Computed values

1. CH3* + O* → CH2* + OH* step on the (0001) surface of Ru: harmonic transition-state theory on r²SCAN+rVV10//rev-vdW-DF2 (remark: the same calculation in rev-vdW-DF2 missed its lab check on barriers) log₁₀(k1/s⁻¹), forward step, per site with θ = 1 for each adsorbed reactant, T = 200 °C -2.5, log₁₀(k1/s⁻¹), forward step, per site with θ = 1 for each adsorbed reactant, T = 300 °C 0.2, log₁₀(k1/s⁻¹), forward step, per site with θ = 1 for each adsorbed reactant, T = 400 °C 2.1, common logarithm of the rate constant of the back reaction in s⁻¹ per site, at 300 °C and unit coverages 4.6
2. Ir [Fm-3m], Mg on Ir's site at the coherent twin boundary on (111): PBEsol on r²SCAN geometries (remark: not checked against measurements) segregation energy at the site closest to the fault plane (negative = bound) -0.178 eV
3. clean Mo(110), inhibitor layer of trichloro(propyl)silane (bound by Si(nPr)Cl3 → SiC3H7* + 3 Cl*), simulation cell cross-section 1.54 nm²: r²SCAN+rVV10 (remark: this method missed its lab check on layers' densities and losses; the first product reacted further) areal density at saturation (limit: no sites left, or further molecules bound more than 2.1 eV less strongly than the first) 2.0 molecules per nm²
4. diffusion of the B interstitial or interstitialcy along the Σ5 (210)[001] symmetric tilt grain boundary in diamond-cubic Si, charge 0: DD-PBE0 (remark: not checked against measurements; its electronic state is unsure) migration activation energy Ea,m parallel to [001] 1.02 eV, migration activation energy Ea,m parallel to [1-20] 1.09 eV, lowest-direction migration energy relative to bulk 0.63 eV, migration barrier in the easiest direction minus the bulk's, plus the segregation energy -0.40 eV
5. single Ru atom on free-standing monolayer 1H-WS2 with a V_WS6 vacancy complex (one W and its six S neighbours missing), where the atom settles on the sheet: r²SCAN+rVV10 (remark: this method missed its lab check) vertical distance from the sheet midplane 0.00 Å
6. an adlayer of NH2 on Si-terminated hexagonal MoSi2(10-11), 1.07 nm² cell: rev-vdW-DF2 (remark: not checked against measurements; the surface itself rearranges; lies above a mixture of thinner and denser layers in rev-vdW-DF2) E_f per adsorbate at 5.6 nm⁻² (average, referenced to NH3(g) and H2(g)) -0.83 eV
7. amorphous InGaZnO4 with 6.9 OH per nm², Cl atom (bonded to Si; accepting 2 H bonds from O; one of 2 alike) of intact adsorbed Si2Cl6, coverage 0.86 per nm²: r²SCAN ΔSCF on r²SCAN+rVV10 geometries (remark: not checked against measurements; one small patch, and a learned potential made the glass; the surface is metastable, as it has a lower form; at best metastable, as a reacted form is lower; a bond of the surface opens) Cl 2p3/2 XPS chemical shift referenced to the Cl atom bonded to Si in the free Si2Cl6 molecule -3.06 eV, initial-state contribution to the Cl 2p3/2 core-level shift relative to Cl bonded to Si in gas-phase Si2Cl6 -1.76 eV, final-state contribution to the Cl 2p3/2 core-level shift relative to Cl bonded to Si in gas-phase Si2Cl6 -1.30 eV
8. amorphous Ta2O5 with 4.7 OH per nm², reaction O-H* + hexyne → O-(hexyne·H)* (hexyne = 3-hexyne), 1.27 nm² cell, gas at 10 Pa: transition-state theory on optB88-vdW//r²SCAN+rVV10 (remark: r2SCAN+rVV10 missed its lab check on sticking probabilities; a lower path may exist; one patch of a glass that a learned potential made; the saddle may be that of another motion; the slab has a lower form) log10(net TOF / s⁻¹) at 150 °C, without competing reactions -5.6, log10(net TOF / s⁻¹) at 250 °C, without competing reactions -4.8, log10(net TOF / s⁻¹) at 350 °C, without competing reactions -4.2, log10(net TOF / s⁻¹) at 450 °C, without competing reactions -3.8
9. gaseous AlMe2(SiCl3)⁻, doublet, anion of: dimethyl(trichlorosilyl)aluminium: ωB97X-D3(BJ) aluminum–carbon distance (centre to ligand) 2.000 Å, Al–Si interatomic distance 2.477 Å, C–Al–C interatomic angle 114 °, C-Al-Si bond angle 106 °
10. m-HfO2, F(O)-F(i) pair, charge -1, spin 1/2, on the O site with 3 Hf at a mean 2.08 Å, about C1 symmetry, nucleus: F with 3 Hf at 2.19 to 2.65 Å, 1 F at 2.23 Å and 3 O at 2.35 to 2.47 Å, part of the defect, 2.65 Å from the atom with the most spin: DD-PBE0 on HSE06 geometries a_iso(¹⁹F) 26.8 MHz, axial component b of the fluorine-19 hyperfine interaction (A∥ = a_iso + 2b) 2.74 MHz, atomic spin population (Voronoi partitioning) 0.006 electrons
11. reaction NiI* → Ni* + I* on the Ni/Si-terminated NiSi(111) surface: RPBE//rev-vdW-DF2 (remark: this method puts whole depositions too far uphill) reaction energy with each species adsorbed separately 0.07 eV
12. fcc Cu(111) / Ir2Si-terminated MnP-type IrSi(101) junction, stacking from bottom to top, 10:2 coincidence cell, strain ≤ 2.2%, close-packed rows rotated by 7° from one crystal to the next: r2SCAN meta-GGA (remark: this method missed its lab check; an idealized interface) Wad (IrSi on Cu) 2.92 J/m²
13. free-standing (100) slab of polar orthorhombic (Pca21) ZrO2 with 4 cation layers, polar axis [001], H2O-covered surfaces (2 H2O/26 Å² each): HSE06 on r²SCAN+rVV10 geometries (remark: not checked against measurements; sensitive to the arrangement of H) absolute vacuum-level difference between the two surfaces 0.01 eV, ionisation energy minus that of the adsorbate-free film (taken from the bulk valence band edge, mean of both sides) -1.63 eV
14. La3TiBi5 [P63/mcm], r2SCAN structure: LAK (remark: without dispersion, so weakly bound layers or chains may lie too far apart) product of bulk resistivity and electron mean free path for current along a, with constant mean free path 63.1 ×10⁻¹⁶ Ω m², product of bulk resistivity and electron mean free path for current along c, with constant mean free path 19.5 ×10⁻¹⁶ Ω m², ρ×λ figure of merit (constant mean free path, from the isotropic average of the conductivity tensor) 36.2 ×10⁻¹⁶ Ω m²
15. the reaction AlH(CH3)2F* → AlH(CH3)F* + CH3* on Al-terminated RuAl(100): r²SCAN+rVV10//rev-vdW-DF2 (remark: the same calculation in rev-vdW-DF2 missed its lab check; an earlier saddle may be higher) activation energy from the adsorbed reactant 0.75 eV
16. the gas-phase ion-pair formation e⁻ + TaMeCl3 → TaCl3⁺ + CH3⁻ + e⁻: ωB97M-V//ωB97X-D3(BJ) (remark: not checked against measurements) Eth (thermochemical, 0 K) 10.43 eV
17. α-quartz SiO2 [P3221], interstitial Si, charge +1, spin 1/2, about C1 symmetry, nucleus: Si with 3 O at 1.59 to 1.62 Å and 1 Si at 2.30 Å, 2.3 Å from the atom with the most spin: r²SCAN on HSE06 geometries (remark: the state is in doubt; the isotropic part lacks core polarization) isotropic HFCC of ²⁹Si -270 MHz, axial spin-dipolar term b of the ²⁹Si A-tensor (A∥ = a_iso + 2b) -16.3 MHz
18. Si3N4 [P63/m, hexagonal], β-Si3N4 type, pure shear stress on the (01-10) plane in the [2-1-10] direction: r2SCAN meta-GGA shortest Si–N bond length at peak stress among bonds present in the unstrained crystal 1.7 Å, d_max(Si–N) at peak stress over pairs that are neighbors at zero strain 1.79 Å
19. bcc W Σ3 (111)[1-10] symmetric tilt GB with B at the boundary, solute coverage of 1.44 nm⁻²: GGA-PBEsol (remark: the same calculation in r2SCAN missed its lab check) segregation energy at the most stable site, relative to the most stable site in bulk W (negative = bound) -3.51 eV
20. AlPd [P213, cubic], Al(i) center: PBEsol + dilute-defect thermodynamics (remark: not checked against measurements) effective defect formation energy in the stoichiometric compound at low temperature 3.95 eV
21. reaction Al(iPr-amd)(CH3)2* → Al(iPr-amd)(CH3)* + CH3* on Al/Co-terminated CoAl(110), iPr-amd: N,N'-diisopropylacetamidinate: rev-vdW-DF2 (remark: this method puts whole depositions too far uphill) reaction energy with each species adsorbed separately -0.85 eV
22. amorphous indium gallium zinc oxide with an atomic ratio of In:Ga:Zn = 2:2:1, In atom (bonded to 4 O; 3.30 Å from the defect) at interstitial H (charge -1; as a hydroxyl; nearest metals Ga at 2.3 Å, In at 2.5 Å, In at 2.7 Å, In at 2.9 Å and Zn at 3.2 Å): LAK on r²SCAN geometries (remark: such values missed their lab check, which had only other elements; a learned potential made the glass; metals trap two of the electrons, and in HSE06 such forms are almost never as stable as charge +1) ¹¹⁵In nuclear quadrupole coupling constant (C_Q) -319 MHz
23. the gas-phase dissociative ionization e⁻ + HfPh(OMe)3 → Hf(OMe)3 + Ph⁺ + 2 e⁻: ωB97M-V//ωB97X-D3(BJ) (remark: not checked against measurements) Eth (thermochemical, 0 K) 11.98 eV
24. dissociation of adsorbed CH3CH2C(O)CHCHCHCH into adsorbed CH3CHC(O)CHCHCHCH and H on Rh(111): rev-vdW-DF2 (remark: this method missed its lab check) activation energy from the adsorbed reactant 0.34 eV
25. gaseous SiCl3(OAc)⁺, doublet, cation of: (acetato)trichlorosilane: ωB97X-D3(BJ) Hirshfeld charge on Si 0.47 e, min. signed Hirshfeld charge on one Cl atom 0.02 e, highest net charge on an individual chlorine atom from Hirshfeld population analysis 0.10 e, Hirshfeld charge on the acetato ligand 0.40 e, Hirshfeld spin population on the Si atom 0.01, lowest Hirshfeld atomic spin density among the Cl atoms 0.00
26. polar orthorhombic Hf0.75Zr0.25O2 (S.G. 29, Pca21), 6.25% O site vacancies, uncompensated, mechanically free, single Hf24Zr8O60 SQS, monodomain, long axis as 1, polarization as 3, sign of P taken from the fluorite reference: HSE06 hybrid DFT (remark: not checked against measurements) C44 93 GPa, C55 87 GPa, C66 128 GPa
27. reactant complex of the gas-phase reaction Hf(MeCp)2(CH3)2 + Si(O)(OSiH3)2 → Hf(OSi(CH3)(OSiH3)2)(MeCp)2(CH3), singlet; second reactant: a molecular model of a silanone, which is an Si=O; surface modeled: silica: ωB97X-D3(BJ) hafnium–carbon distance for the bond that the reaction cleaves 2.46 Å, Hf-C Mayer bond order (bond broken by the reaction) 0.66, distance between the Hf and O atoms that become bonded in the reaction 4.43 Å, Hf-O Mayer bond order (bond formed by the reaction) 0.00, distance between the Si and C atoms that become bonded in the reaction 1.93 Å, Si-C Mayer bond order (bond formed by the reaction) 0.85
28. single Bi atom on suspended h-BN monolayer with a tetravacancy centred on one N whose 6 edge atoms are substituted by O, transition state for permeation through the layer: r²SCAN+rVV10 deformation energy, E_def, of the 2D sheet 0.25 eV
29. supported Pt_4 cluster on hydroxylated α-Al2O3(0001) at a bridging-OH density of 15.3 nm⁻², lowest total energy among the structures sampled, no cluster-surface reaction: rev-vdW-DF2 (remark: the same calculation in r2SCAN+rVV10 missed its lab check) Eb/n relative to isolated adatoms (positive = attractive) 1.45 eV, formation energy per atom with respect to bulk metal 2.42 eV, ΔE of fission into supported clusters of size 2 and 2 2.52 eV
30. aqueous [Sc(NH3)(H2O)7]³⁺, square antiprismatic, singlet: ωB97M-V/SMD//B3LYP-D4 with no outer waters WBI of the Sc–N bond to ammonia 0.37, min. Sc–O(aqua) Wiberg bond order (WBO) 0.29, largest Sc–O(water) Wiberg bond index 0.34
31. rock-salt HgTe, crystal structure from r2SCAN: LAK (remark: without dispersion, so weakly bound layers or chains may lie too far apart; the lattice has imaginary phonons at 295 K in one or more functionals) ρ₀ × λ, isotropic constant electron mean free path 11.8 ×10⁻¹⁶ Ω m²
32. (0001)-oriented AlN with NH2 (θ = 0.75) and NH3 (θ = 0.25) on separate top Al atoms, after Br-for-NH2 substitution at an areal density of 6.0 × 10¹⁴ cm⁻², reaction NH2(surface) + HBr(g) → Br(surface) + NH3(g), 1.00 nm^2 surface supercell: RPBE//r²SCAN+rVV10 (remark: not checked against measurements; a rebuilt layer, which a real surface needn't reach; the polar slab has an unscreened field) avg. reaction energy, zero to current coverage -0.63 eV, coverage-averaged reaction energy, 3.0 nm⁻² → this coverage -0.30 eV